compound	symmetry	method	net magnetic moment μ [μ_B/atom]
monoclinic Cu5GdBa2S6	C2/m	r²SCAN	0.0